| crystal | space group | method | mean atomic volume [A^3/atom] |
|---|---|---|---|
| C$_{13}$H$_{13}$FN$_{2}$OS | P-1, #2 | r2SCAN+rVV10 | 10.3 |